Relaxed structures from a DFT study of the aqueous equilibrium [Ce(H3SiO4)2(H2O)6]⁺ ⇌ [Ce(H3SiO4)2(OH)(H2O)4] + H2O + H⁺; ligand, in any protonation state: silicate

They can include metastable forms and fragments. Learned potentials proposed many of the starting structures.

A dissolved species (1 Ce, 18 H, 14 O and 2 Si atoms, charge +1, doublet), relaxed in B3LYP-D4 in a continuum of water:
35
pbc="F F F"
Ce 0.36 0.492 -0.688
O 0.26 -1.794 -0.079
Si -0.165 -2.676 1.168
O 0.13 -4.29 1.024
O 0.589 -2.235 2.582
O -1.773 -2.382 1.463
O -1.112 2.336 0.042
Si -2.24 1.614 0.906
O -2.103 0.056 0.33
O -3.772 2.194 0.763
O -2.03 1.616 2.54
O 1.451 2.816 0.258
O 1.476 -1.44 -2.408
O 1.427 1.653 -2.773
O 2.891 0.101 -0.169
O -1.317 0.175 -2.639
O 0.56 0.509 1.983
H 3.31 -0.449 -0.851
H 1.978 1.046 -3.292
H -2.249 0.279 -2.392
H 1.099 -1.985 -1.679
H 0.719 -0.382 2.366
H -2.186 -2.765 2.251
H 0.486 3.024 0.315
H -4.108 2.357 -0.13
H -0.083 -4.72 0.182
H -1.142 1.276 2.766
H 1.479 -2.579 2.751
H 1.998 2.414 -2.58
H -2.208 -0.759 0.869
H 1.311 1.058 2.254
H 3.43 0.906 -0.124
H 0.915 -1.62 -3.177
H -1.188 0.747 -3.411
H 1.809 3.408 -0.421

A dissolved species (1 Ce, 16 H, 13 O and 2 Si atoms, charge +1, doublet), relaxed in B3LYP-D4 in a continuum of water:
32
pbc="F F F"
Ce 0.517 0.853 0.057
O -1.537 1.79 0.406
Si -3.052 1.31 0.57
O -3.192 -0.295 0.229
O -3.657 1.63 2.083
O -4.14 2.038 -0.441
O -0.678 -1.166 -0.211
Si -0.425 -2.676 -0.638
O -0.876 -3.831 0.448
O -1.254 -3.039 -2.01
O 1.225 -2.79 -0.895
O 0.506 2.518 -1.934
O 2.74 2.185 0.44
O 2.204 -0.965 1.015
O 1.651 -0.256 -2.043
O 0.554 1.038 2.63
H 3.222 2.473 -0.352
H 1.304 2.616 -2.477
H 1.757 -1.208 -1.836
H 1.379 0.813 3.088
H -2.309 -0.716 0.045
H 3.129 -0.684 0.944
H -1.322 -3.966 -2.284
H -4.346 2.969 -0.272
H 1.611 -3.646 -1.135
H -3.078 1.428 2.833
H -0.456 -3.824 1.321
H 2.116 -1.731 0.41
H 0.257 1.874 3.024
H 2.537 0.066 -2.271
H 0.205 3.422 -1.751
H 3.41 1.771 1.008

A dissolved species (1 Ce, 14 H, 12 O and 2 Si atoms, charge +1, doublet), relaxed in B3LYP-D4 in a continuum of water:
29
pbc="F F F"
Ce 0.088 -0.58 -0.345
O 1.938 -1.008 1.52
Si 3.081 -1.555 0.424
O 2.234 -1.403 -0.911
O 4.433 -0.625 0.455
O 3.603 -3.057 0.85
O -2.024 2.533 0.157
Si -0.656 2.984 -0.7
O 0.156 1.638 -0.916
O 0.227 4.08 0.151
O -1.129 3.791 -2.059
O -2.468 -0.077 -0.907
O -0.913 0.54 1.79
O -0.961 -2.659 0.82
O -0.476 -1.798 -2.545
H 2.091 -0.926 2.472
H 5.171 -0.89 1.023
H 2.941 -3.76 0.939
H -2.689 3.203 0.381
H -0.099 4.99 0.216
H -1.723 3.336 -2.675
H -3.103 -0.667 -0.472
H -2.621 0.807 -0.514
H -1.488 -0.042 2.31
H -1.487 1.271 1.474
H -1.925 -2.752 0.756
H -0.755 -2.778 1.761
H -1.414 -1.95 -2.744
H -0.032 -2.645 -2.712

A dissolved species (1 Ce, 18 H, 14 O and 2 Si atoms, charge +1, doublet), relaxed in B3LYP-D4 in a continuum of water:
35
pbc="F F F"
Ce 0.455 0.49 -0.683
O 0.288 -1.777 -0.026
Si -0.201 -2.652 1.202
O 0.111 -4.265 1.084
O 0.47 -2.197 2.653
O -1.825 -2.367 1.404
O -1.095 2.273 -0.093
Si -2.29 1.583 0.709
O -2.18 0.017 0.156
O -3.792 2.212 0.476
O -2.162 1.599 2.351
O 1.46 2.827 0.28
O 1.623 -1.425 -2.304
O 1.488 1.681 -2.747
O 2.948 0.133 -0.034
O -1.213 0.041 -2.634
O 0.472 0.538 2.011
H 3.425 -0.424 -0.671
H 2.054 1.117 -3.298
H -2.068 -0.118 -2.199
H 1.225 -1.998 -1.611
H 0.61 -0.346 2.416
H -2.279 -2.744 2.173
H 0.498 3.049 0.279
H -4.074 2.372 -0.436
H -0.037 -4.695 0.228
H -1.282 1.269 2.623
H 1.354 -2.53 2.869
H 2.018 2.473 -2.562
H -2.276 -0.781 0.723
H 1.19 1.101 2.338
H 3.475 0.944 0.042
H 1.109 -1.601 -3.107
H -1.365 0.788 -3.235
H 1.867 3.414 -0.375

A dissolved species (1 Ce, 18 H, 14 O and 2 Si atoms, charge +1, doublet), relaxed in B3LYP-D4 in a continuum of water:
35
pbc="F F F"
Ce -0.425 -0.97 0.035
O 2.063 -0.297 -0.22
Si 2.83 1.198 -0.076
O 2.845 1.909 -1.569
O 4.381 0.902 0.413
O 2.021 2.06 0.967
O -0.835 1.075 -0.885
Si -1.212 2.577 -0.505
O 0.032 3.48 0.048
O -1.805 3.49 -1.753
O -2.41 2.443 0.656
O 0.311 0.434 2.066
O -2.626 -0.222 1.207
O -0.003 -1.321 -2.539
O -2.324 -2.543 -0.746
O -0.558 -2.477 2.183
O 0.88 -3.233 -0.386
H 2.573 -1.051 -0.555
H 3.267 1.44 -2.304
H 5.031 0.604 -0.24
H 0.823 2.963 0.407
H -2.627 3.186 -2.165
H -2.768 3.244 1.066
H 0.973 1.128 1.739
H -0.413 0.923 2.484
H -2.672 0.763 1.147
H -2.685 -0.435 2.15
H 0.197 -0.478 -2.974
H 0.722 -1.914 -2.792
H -2.068 -3.419 -1.077
H -3.029 -2.707 -0.1
H -0.697 -1.983 3.007
H -1.232 -3.174 2.188
H 0.684 -3.716 -1.204
H 0.756 -3.88 0.327

A dissolved species (1 Ce, 14 H, 12 O and 2 Si atoms, charge +1, doublet), relaxed in B3LYP-D4 in a continuum of water:
29
pbc="F F F"
Ce 0.33 1.434 -0.007
O -2.407 -0.633 -3.574
Si -1.109 -0.813 -2.563
O -0.774 0.537 -1.793
O -1.39 -2.105 -1.551
O 0.116 -1.451 -3.463
O 2.503 -2.738 1.619
Si 1.161 -2.044 0.955
O 1.35 -0.542 0.461
O 0.774 -3.135 -0.21
O -0.066 -1.981 2.089
O -1.464 3.296 0.355
O 1.058 2.157 2.409
O 2.576 2.217 -1.006
O -1.47 0.252 1.425
H -1.095 -0.585 1.794
H 2.774 3.165 -1.073
H 0.644 2.948 2.789
H -2.315 3.164 -0.095
H -0.001 -2.871 -0.758
H -2.07 -1.993 -0.87
H 0.484 -0.9 -4.168
H -0.426 -2.812 2.433
H -2.985 0.128 -3.414
H 3.382 1.809 -0.651
H 2.955 -2.252 2.324
H -1.8 0.756 2.183
H -1.694 3.523 1.27
H 0.959 1.47 3.088

A dissolved species (1 Ce, 20 H, 15 O and 2 Si atoms, charge +1, doublet), relaxed in B3LYP-D4 in a continuum of water:
38
pbc="F F F"
Ce -0.678 -0.326 -0.01
O 0.434 1.972 0.718
Si 0.627 3.285 -0.304
O 2.009 2.848 -1.117
O 1.05 4.629 0.551
O -0.699 3.369 -1.155
O 0.857 -0.728 1.661
Si 2.18 -1.591 1.842
O 2.96 -1.461 3.291
O 1.703 -3.178 1.634
O 3.356 -1.19 0.762
O 1.815 0.062 -1.161
O -0.86 -2.863 0.635
O -0.185 -1.885 -2.081
O -2.162 -0.421 2.126
O -0.881 0.992 -2.348
O -2.368 1.722 0.177
O -3.065 -1.145 -0.815
H -0.771 -2.65 -2.192
H 1.85 -0.301 -2.059
H -1.131 -3.506 -0.038
H 2.511 -1.817 4.072
H -3.093 -1.385 -1.755
H -3.17 1.534 -0.332
H 2.333 3.406 -1.84
H 2.978 -0.736 -0.027
H -3.068 -0.093 2.015
H -1.769 0.865 -2.714
H 0.334 5.148 0.948
H -2.254 -1.303 2.519
H 0.016 -3.17 0.962
H 2.37 -3.88 1.616
H -0.853 1.949 -2.05
H 1.164 1.68 1.286
H -3.37 -1.938 -0.347
H 2.012 1.022 -1.258
H -1.898 2.451 -0.316
H -0.285 -1.367 -2.896

A dissolved species (1 Ce, 18 H, 14 O and 2 Si atoms, charge +1, doublet), relaxed in B3LYP-D4 in a continuum of water:
35
pbc="F F F"
Ce -0.486 -0.08 -0.866
O -0.551 -1.179 1.143
Si 0.351 -1.847 2.268
O 1.807 -2.199 1.525
O -0.239 -3.245 2.929
O 0.591 -0.915 3.597
O -0.436 1.871 0.491
Si 0.446 2.383 1.713
O 2.028 1.942 1.548
O 0.328 4.015 1.959
O 0.053 1.744 3.198
O 2.03 0.798 -1.003
O -2.974 0.566 -1.105
O -0.276 -0.413 -3.469
O -0.439 2.428 -2.119
O 1.329 -2 -1.174
O -1.898 -2.242 -1.461
H -1.741 -2.976 -0.846
H 0.417 0.05 3.49
H 1.621 -2.2 -0.253
H 2.149 1.521 -1.64
H -3.17 1.487 -1.339
H -0.473 2.659 -1.162
H -0.607 0.314 -4.018
H 0.313 4.579 1.172
H -0.361 -3.997 2.331
H -0.809 1.977 3.574
H 2.476 -2.702 2.011
H 2.629 0.091 -1.296
H 2.219 1.501 0.693
H -3.517 0.026 -1.7
H -0.639 -1.22 -3.866
H -1.802 -2.628 -2.345
H 0.925 -2.82 -1.497
H -1.293 2.708 -2.483

A dissolved species (1 Ce, 16 H, 13 O and 2 Si atoms, charge +1, doublet), relaxed in B3LYP-D4 in a continuum of water:
32
pbc="F F F"
Ce 0.295 0.15 1.185
O 0.17 1.375 -0.766
Si 0.514 1.271 -2.312
O 1.81 0.2 -2.372
O 0.934 2.669 -3.079
O -0.712 0.722 -3.259
O -1.899 -0.419 0.811
Si -2.841 -0.7 -0.443
O -3.6 0.606 -1.107
O -1.96 -1.269 -1.733
O -4.071 -1.75 -0.084
O 1.36 -1.948 2.326
O 0.619 2.578 2.035
O -0.525 0.307 3.684
O 2.792 0.313 0.295
O 0.586 -1.714 -0.717
H 1.145 3.163 1.468
H 1.197 -1.343 -1.388
H 2.067 -2.408 1.846
H -1.052 -0.456 3.972
H -3.868 -2.473 0.528
H 3.368 -0.424 0.552
H 1.681 3.169 -2.72
H -1.091 -1.642 -1.465
H -1.262 0.023 -2.838
H 2.238 0.026 -3.223
H -4.329 1.004 -0.61
H 1.678 -1.867 3.239
H 0.939 2.735 2.938
H 0.15 0.421 4.372
H 0.954 -2.572 -0.454
H 2.713 0.253 -0.681

A dissolved species (1 Ce, 16 H, 13 O and 2 Si atoms, charge +1, doublet), relaxed in B3LYP-D4 in a continuum of water:
32
pbc="F F F"
Ce -0.648 -0.191 -0.88
O -0.765 -1.775 0.789
Si 0.042 -2.26 2.07
O 1.605 -2.533 1.534
O -0.552 -3.624 2.787
O 0.089 -1.222 3.341
O -0.62 1.375 0.797
Si 0.427 2.226 1.635
O 1.538 2.951 0.648
O -0.192 3.408 2.609
O 1.185 1.204 2.707
O 0.992 1.727 -1.854
O -2.374 1.527 -1.858
O -0.21 -0.763 -3.43
O 1.824 -0.864 -0.596
O -2.668 -1.625 -1.694
H -3.261 -1.264 -2.372
H 0.476 -0.332 3.158
H 1.918 -1.527 0.131
H 0.553 2.359 -2.446
H -2.125 2.458 -1.748
H -0.36 -1.682 -3.704
H -0.535 4.208 2.184
H -0.773 -4.368 2.207
H 1.805 1.579 3.35
H 2.295 -2.706 2.192
H 1.752 1.394 -2.358
H 1.513 2.605 -0.269
H -2.609 1.436 -2.795
H 0.666 -0.534 -3.78
H -3.252 -1.94 -0.985
H 2.263 -1.247 -1.371

A dissolved species (1 Ce, 18 H, 14 O and 2 Si atoms, charge +1, doublet), relaxed in B3LYP-D4 in a continuum of water:
35
pbc="F F F"
Ce -0.445 -0.259 -1.04
O -0.448 1.125 3.223
Si -1.263 1.795 1.941
O -1.459 0.733 0.788
O -0.371 3.045 1.299
O -2.629 2.409 2.633
O 1.551 -0.456 0.166
Si 2.173 -0.959 1.539
O 2.055 0.076 2.806
O 3.801 -1.242 1.506
O 1.371 -2.382 1.899
O -0.87 -2.412 0.368
O -1.21 0.621 -3.423
O -2.937 -1.062 -1.436
O -0.182 -2.318 -2.683
O 0.22 2.257 -1.251
O 1.969 -0.188 -2.459
H -1.681 -2.378 0.897
H 2.256 0.686 -2.762
H -0.77 1.442 -3.695
H -3.309 -0.74 -2.273
H -0.289 -3.186 -2.263
H 1.164 0.457 2.986
H -3.234 2.916 2.071
H 1.14 2.398 -1.521
H 4.13 -1.841 0.819
H -0.163 3.823 1.837
H 1.512 -2.794 2.764
H -1.044 -0.006 -4.145
H 0.13 2.688 -0.369
H -3.551 -0.749 -0.753
H -0.476 1.583 4.077
H 2.27 -0.253 -1.524
H 0.72 -2.317 -3.04
H -0.132 -2.512 1.018

A dissolved species (1 Ce, 16 H, 13 O and 2 Si atoms, charge +1, doublet), relaxed in B3LYP-D4 in a continuum of water:
32
pbc="F F F"
Ce -0.694 0.958 -0.453
O 0.454 -2.827 -1.31
Si -0.513 -2.712 0.049
O -1.123 -1.244 0.015
O 0.364 -3.102 1.381
O -1.635 -3.925 0.04
O 3.518 0.968 2.269
Si 2.077 0.265 1.88
O 1.361 0.888 0.612
O 1.004 0.358 3.142
O 2.441 -1.352 1.784
O 0.287 2.812 -2.042
O -2.521 2.848 -0.287
O -2.492 0.542 -2.338
O -1.319 1.297 2.047
O 0.641 -0.306 -2.334
H 0.998 -3.618 -1.435
H 1.131 -2.514 1.575
H -2.339 -3.866 -0.621
H 3.592 1.929 2.168
H 1.241 0.004 4.012
H 3.19 -1.62 1.23
H -0.274 3.091 -2.783
H 1.146 2.602 -2.443
H -2.344 3.547 0.362
H -2.756 3.315 -1.105
H -2.717 1.299 -2.902
H -2.252 -0.168 -2.954
H -0.597 0.926 2.606
H -2.134 0.86 2.337
H 0.709 -1.254 -2.068
H 1.554 0.004 -2.435

A dissolved species (1 Ce, 16 H, 13 O and 2 Si atoms, charge +1, doublet), relaxed in B3LYP-D4 in a continuum of water:
32
pbc="F F F"
Ce -0.694 0.948 -0.462
O 0.465 -2.844 -1.275
Si -0.512 -2.716 0.074
O -1.127 -1.251 0.018
O 0.356 -3.088 1.418
O -1.631 -3.934 0.071
O 3.515 0.988 2.264
Si 2.073 0.282 1.883
O 1.358 0.892 0.608
O 1 0.391 3.144
O 2.435 -1.337 1.804
O 0.293 2.793 -2.057
O -2.507 2.855 -0.322
O -2.487 0.539 -2.351
O -1.326 1.306 2.034
O 0.646 -0.333 -2.324
H 1.017 -3.632 -1.385
H 1.122 -2.499 1.606
H -2.334 -3.882 -0.592
H 3.589 1.948 2.155
H 1.236 0.045 4.017
H 3.181 -1.612 1.25
H -0.294 3.12 -2.758
H 1.118 2.556 -2.51
H -2.303 3.586 0.283
H -2.765 3.28 -1.155
H -2.689 1.285 -2.938
H -2.268 -0.197 -2.945
H -0.602 0.945 2.598
H -2.138 0.866 2.328
H 0.715 -1.278 -2.049
H 1.559 -0.024 -2.43

A dissolved species (1 Ce, 16 H, 13 O and 2 Si atoms, charge +1, doublet), relaxed in B3LYP-D4 in a continuum of water:
32
pbc="F F F"
Ce -0.77 0.857 -0.501
O 0.509 -2.914 -1.182
Si -0.518 -2.784 0.131
O -1.181 -1.344 0.011
O 0.317 -3.091 1.511
O -1.591 -4.043 0.125
O 3.377 1.065 2.299
Si 1.961 0.307 1.92
O 1.259 0.851 0.608
O 0.859 0.437 3.153
O 2.363 -1.304 1.914
O 0.467 2.703 -1.924
O -2.411 2.919 -0.487
O -2.346 0.681 -2.598
O -1.47 1.255 1.972
O 0.604 -0.439 -2.309
H 1.093 -3.684 -1.249
H 1.071 -2.486 1.701
H -2.256 -4.05 -0.578
H 3.429 2.02 2.141
H 1.079 0.116 4.04
H 3.136 -1.583 1.399
H -0.029 3.063 -2.677
H 1.326 2.443 -2.291
H -2.207 3.626 0.146
H -2.56 3.37 -1.332
H -2.769 1.492 -2.92
H -1.94 0.276 -3.381
H -0.746 0.93 2.557
H -2.269 0.783 2.252
H 0.712 -1.372 -2.003
H 1.501 -0.1 -2.447

A dissolved species (1 Ce, 18 H, 14 O and 2 Si atoms, charge +1, doublet), relaxed in B3LYP-D4 in a continuum of water:
35
pbc="F F F"
Ce -1.072 0.11 0.056
O -0.052 -1.948 0.43
Si 1.371 -2.471 -0.059
O 2.632 -1.944 0.898
O 1.744 -1.899 -1.565
O 1.529 -4.112 -0.095
O 1.016 0.678 -0.899
Si 2.328 1.516 -0.558
O 3.482 0.605 0.183
O 3.066 2.251 -1.842
O 1.867 2.788 0.408
O -2.844 0.506 1.959
O -0.837 2.652 0.684
O -2.74 1.522 -1.419
O -1.262 -0.906 -2.403
O 0.252 0.368 2.321
O -3.203 -1.492 -0.275
H -1.154 2.883 1.57
H -3.58 -0.125 1.996
H -3.518 1.057 -1.764
H -3.049 -1.898 -1.144
H -1.228 -0.216 -3.084
H 3.209 -0.284 0.507
H 0.786 -4.623 -0.45
H 0.18 -0.394 2.916
H 2.494 3.503 0.59
H 1.545 -0.931 -1.592
H 2.535 -2.046 1.857
H 3.636 1.707 -2.404
H -3.088 2.319 -0.989
H 0.127 2.862 0.681
H 0.023 1.14 2.862
H -0.487 -1.465 -2.579
H -3.232 -2.236 0.346
H -2.478 0.525 2.857

A dissolved species (1 Ce, 14 H, 12 O and 2 Si atoms, charge +1, doublet), relaxed in B3LYP-D4 in a continuum of water:
29
pbc="F F F"
Ce -0.286 -0.169 0.023
O -0.62 0.195 3.959
Si -1.227 1.539 3.179
O -0.901 1.332 1.637
O -2.823 1.727 3.552
O -0.61 2.907 3.861
O 0.855 1.024 -3.648
Si 2.078 0.725 -2.565
O 1.432 0.848 -1.119
O 3.388 1.679 -2.848
O 2.599 -0.813 -2.916
O -2.367 -1.721 0.001
O 0.436 -1.491 2.109
O -1.425 0.336 -2.235
O 0.924 -2.211 -1.1
H 0.079 -1.031 2.907
H -2.582 -2.202 -0.814
H 0.361 -2.881 -1.517
H -0.706 0.123 4.921
H -1.95 -0.375 -2.635
H -3.442 1.068 3.204
H 3.53 -1.033 -2.763
H 3.359 2.601 -2.553
H 0.338 3.07 3.754
H 1.018 0.893 -4.594
H 0.171 -2.421 2.186
H -0.742 0.579 -2.903
H -2.438 -2.378 0.713
H 1.551 -1.918 -1.797

A dissolved species (1 Ce, 18 H, 14 O and 2 Si atoms, charge +1, doublet), relaxed in B3LYP-D4 in a continuum of water:
35
pbc="F F F"
Ce 0.193 -0.678 -0.689
O 0.371 1.313 0.639
Si 1.288 1.786 1.845
O 1.139 3.354 2.324
O 0.94 0.778 3.122
O 2.878 1.626 1.408
O -3.361 1.355 -1.291
Si -3.01 0.651 0.181
O -2.052 -0.582 -0.123
O -2.274 1.756 1.161
O -4.484 0.313 0.841
O 0.268 -1.58 1.797
O -0.916 -1.893 -2.762
O 1.826 -0.231 -2.71
O 1.029 -3.159 -0.837
O 2.758 -0.793 0.061
O -0.763 1.196 -2.302
H 0.946 -2.258 1.934
H 1.424 -0.251 -3.593
H 1.526 -3.49 -0.072
H -0.464 -2.684 -3.095
H -3.85 2.192 -1.292
H 3.004 0.032 0.537
H 3.574 1.88 2.033
H -1.722 1.344 -2.143
H 1.409 0.885 3.963
H -1.289 1.709 1.04
H -4.509 0.034 1.768
H 0.303 3.64 2.72
H -0.689 0.949 -3.236
H -1.826 -2.177 -2.583
H 0.345 -3.827 -1.003
H 2.584 -0.835 -2.761
H 0.501 -0.851 2.416
H 2.902 -1.505 0.703

A dissolved species with 12 outer waters (1 Ce, 42 H, 26 O and 2 Si atoms, charge +1, doublet), relaxed in B3LYP-D4 in a continuum of water:
71
pbc="F F F"
Ce -1.065 0.382 -0.192
O -0.409 1.735 3.755
Si -1.75 2.172 2.894
O -2.135 1.197 1.698
O -1.477 3.679 2.25
O -2.907 2.24 4.076
O 0.458 -0.563 1.198
Si 0.603 -1.569 2.428
O 0.126 -0.942 3.867
O 2.186 -2.028 2.648
O -0.335 -2.922 2.216
O -2.304 -1.753 0.552
O -0.219 1.113 -3.673
O -3.285 0.248 -1.6
O -0.271 -1.266 -2.094
O -1.129 3.055 -0.449
O 1.207 1.226 -1.32
H -2.784 -2.373 -0.04
H 1.782 0.43 -1.391
H -1.019 1.662 -3.497
H -3.325 -0.52 -2.19
H -0.62 -2.19 -2.207
H -0.099 0.021 3.869
H -3.83 2.177 3.794
H -0.406 3.656 -0.758
H 2.6 -2.424 1.842
H -0.723 4.206 2.62
H -0.036 -3.552 1.504
H 0.081 1.363 -4.559
H -1.349 3.381 0.455
H -3.169 1.034 -2.186
H 0.478 1.995 3.38
H 0.856 1.358 -2.233
H -0.389 -0.759 -2.921
H -1.746 -2.298 1.147
O 0.517 -4.503 0.205
H 1.411 -4.11 0.097
H 0.009 -4.258 -0.604
O -3.638 -3.495 -1.159
H -4.266 -3.083 -1.774
H -4.127 -4.226 -0.748
O 3.561 0.231 3.527
H 3.145 -0.601 3.197
H 4.442 0.249 3.122
O 2.474 3.04 0.209
H 3.425 3.028 0.021
H 2.074 2.353 -0.384
O 0.736 4.893 3.296
H 1.342 4.124 3.25
H 1.14 5.567 2.728
O 0.843 4.837 -1.078
H 1.563 4.329 -0.635
H 1.102 4.879 -2.011
O -2.43 2.531 -2.8
H -2.091 2.892 -1.946
H -2.896 3.256 -3.243
O 2.4 -1.269 -1.634
H 1.449 -1.419 -1.873
H 2.896 -1.367 -2.461
O -0.695 -5.468 -4.202
H -0.509 -4.978 -5.019
H 0.062 -6.068 -4.102
O -1.029 -3.814 -2.022
H -0.923 -4.404 -2.805
H -1.983 -3.823 -1.787
O 2.957 -3.132 0.262
H 2.845 -2.456 -0.455
H 3.811 -3.559 0.098
O 2.016 2.418 2.855
H 2.166 2.576 1.893
H 2.604 1.661 3.099

A dissolved species with 12 outer waters (1 Ce, 42 H, 26 O and 2 Si atoms, charge +1, doublet), relaxed in B3LYP-D4 in a continuum of water:
71
pbc="F F F"
Ce -0.063 -0.089 -0.984
O 0.09 1.578 3.272
Si -0.386 2.296 1.86
O -0.904 1.262 0.753
O 0.944 3.127 1.332
O -1.565 3.386 2.227
O 1.765 -0.452 0.404
Si 2.22 -1.019 1.822
O 2.378 0.13 3.005
O 3.709 -1.715 1.801
O 1.077 -2.119 2.319
O -1.046 -1.848 0.712
O -0.412 0.916 -3.454
O -2.581 -0.492 -1.611
O -0.092 -2.351 -2.372
O 0.817 2.392 -1.265
O 2.423 -0.335 -2.196
H -1.819 -1.553 1.249
H 2.566 0.483 -2.724
H -1.078 1.619 -3.331
H -2.808 -0.189 -2.503
H -0.625 -3.044 -1.908
H 1.548 0.637 3.194
H -2.185 3.601 1.489
H 1.538 2.542 -1.902
H 3.847 -2.395 1.094
H 1.849 2.928 1.693
H 0.836 -2.161 3.283
H -0.824 0.199 -3.998
H 1.063 2.774 -0.388
H -3.095 0.078 -0.986
H -0.567 0.968 3.699
H 2.725 -0.178 -1.279
H 0.817 -2.72 -2.462
H -0.313 -2.01 1.364
O 2.599 -2.99 -2.466
H 2.989 -3.344 -3.279
H 2.696 -2.006 -2.52
O 2.139 1.929 -3.692
H 2.507 2.187 -4.55
H 1.218 1.62 -3.858
O -1.524 -4.051 -0.795
H -2.464 -4.099 -1.025
H -1.452 -3.31 -0.142
O -1.655 -0.173 4.345
H -2.212 0.162 5.063
H -2.277 -0.462 3.628
O 0.266 -2.065 4.877
H -0.481 -1.428 4.77
H -0.14 -2.886 5.192
O -3.181 -0.973 2.249
H -3.929 -1.572 2.388
H -3.517 -0.23 1.688
O -3.487 1.007 0.452
H -2.498 1.141 0.594
H -3.823 1.917 0.355
O -3.218 3.808 0.056
H -2.674 3.662 -0.758
H -3.639 4.673 -0.059
O 3.415 2.562 2.26
H 3.232 1.632 2.532
H 4.043 2.493 1.524
O -1.347 -1.351 -4.598
H -0.882 -1.838 -3.874
H -0.923 -1.642 -5.419
O -1.65 3.227 -2.153
H -1.549 4.013 -2.711
H -0.744 3.041 -1.804
O 3.948 -3.634 -0.128
H 3.498 -3.423 -0.981
H 4.862 -3.846 -0.371

A dissolved species with 12 outer waters (1 Ce, 40 H, 25 O and 2 Si atoms, charge +1, doublet), relaxed in B3LYP-D4 in a continuum of water:
68
pbc="F F F"
Ce -1.014 -0.048 0.578
O 0.957 -3.277 -0.889
Si 0.296 -3.568 0.615
O -0.558 -2.288 1.066
O 1.524 -3.937 1.65
O -0.586 -4.95 0.539
O 1.749 0.048 4.633
Si 1.261 -0.661 3.238
O 0.67 0.365 2.146
O 0.127 -1.753 3.733
O 2.512 -1.531 2.575
O -0.224 2.103 -0.761
O -2.449 2.023 1.354
O -2.774 -0.281 -1.4
O -3.101 -0.823 1.919
O 0.421 -0.733 -1.445
H 1.95 -3.271 -0.956
H 1.977 -3.149 2.033
H -1.457 -4.892 0.07
H 2.347 0.833 4.553
H -0.32 -2.137 2.945
H 2.933 -1.149 1.764
H -0.33 2.884 -0.17
H -0.744 2.291 -1.563
H -1.823 2.773 1.444
H -2.967 2.22 0.54
H -3.23 0.599 -1.389
H -2.372 -0.363 -2.28
H -3.596 -1.418 1.305
H -3.692 -0.073 2.087
H 0.64 -1.699 -1.343
H 1.265 -0.243 -1.351
O -4.114 -2.319 -0.158
H -5.068 -2.308 -0.329
H -3.729 -1.624 -0.744
O 3.627 -3.016 -0.997
H 3.712 -2.127 -0.573
H 3.959 -2.901 -1.9
O -0.222 0.476 -3.858
H -0.711 1.281 -3.606
H -0.091 -0.014 -3.014
O 3.683 -0.593 0.315
H 4.568 -0.24 0.49
H 3.209 0.114 -0.194
O 2.43 1.288 -3.912
H 1.475 1.041 -3.998
H 2.508 2.153 -4.34
O 1.945 2.647 1.871
H 1.472 1.76 1.934
H 2.47 2.596 1.057
O -3.677 2.267 -1.127
H -3.082 2.679 -1.792
H -4.569 2.591 -1.324
O 2.394 1.288 -1.157
H 1.519 1.705 -0.985
H 2.517 1.35 -2.135
O -1.8 2.888 -3.103
H -1.429 3.77 -3.266
H -2.354 2.706 -3.879
O 3.337 2.234 4.203
H 3.176 2.96 4.825
H 2.906 2.514 3.358
O -2.977 -4.762 -0.729
H -3.395 -3.883 -0.556
H -2.872 -4.806 -1.692
O -0.383 3.91 1.28
H 0.513 3.601 1.573
H -0.341 4.876 1.222

A dissolved species with 12 outer waters (1 Ce, 40 H, 25 O and 2 Si atoms, charge +1, doublet), relaxed in B3LYP-D4 in a continuum of water:
68
pbc="F F F"
Ce -0.911 1.498 -0.013
O 0.416 -2.296 -0.331
Si -0.633 -2.114 0.931
O -1.187 -0.619 0.893
O 0.143 -2.5 2.339
O -1.857 -3.22 0.834
O 3.015 1.805 3.077
Si 1.642 1.011 2.566
O 1.08 1.664 1.221
O 0.528 1.094 3.774
O 2.092 -0.571 2.444
O 0.047 3.306 -1.572
O -2.952 3.113 -0.239
O -2.567 0.376 -1.793
O -1.654 2.247 2.382
O 0.687 0.064 -1.543
H 0.789 -3.194 -0.543
H 0.935 -1.924 2.478
H -2.596 -2.893 0.258
H 3.006 2.773 3.028
H -0.002 0.293 4.045
H 2.772 -0.787 1.756
H -0.167 3.16 -2.522
H 1.026 3.255 -1.454
H -2.799 4.026 0.046
H -3.21 3.161 -1.191
H -3.105 1.11 -2.164
H -2.009 0.093 -2.554
H -0.914 1.981 2.972
H -2.364 1.603 2.599
H 0.657 -0.857 -1.177
H 1.65 0.28 -1.608
O -3.725 -1.968 -0.722
H -3.343 -1.145 -1.108
H -4.117 -2.44 -1.471
O -0.71 0.046 -3.815
H -0.505 -0.663 -4.441
H -0.052 -0.021 -3.073
O 2.595 2.966 -0.602
H 3.009 2.21 -1.066
H 2.099 2.524 0.137
O -3.067 -0.096 2.724
H -3.947 -0.433 2.5
H -2.462 -0.359 1.975
O -1.038 -0.993 4.447
H -0.681 -1.676 3.84
H -1.873 -0.714 4.01
O 3.381 0.49 -1.633
H 3.704 -0.073 -0.885
H 3.864 0.2 -2.421
O -0.995 2.735 -4.065
H -0.848 1.761 -4.153
H -0.735 3.13 -4.91
O -3.466 2.779 -2.879
H -4.212 3.056 -3.431
H -2.651 2.872 -3.431
O 1.293 -4.792 -0.807
H 0.478 -5.266 -0.502
H 1.37 -5 -1.751
O 5.444 0.899 2.07
H 5.838 1.61 1.542
H 4.629 1.292 2.461
O -1.035 -5.788 0.241
H -1.427 -4.905 0.447
H -1.643 -6.193 -0.395
O 4.068 -0.901 0.605
H 4.706 -0.31 1.087
H 4.497 -1.767 0.538
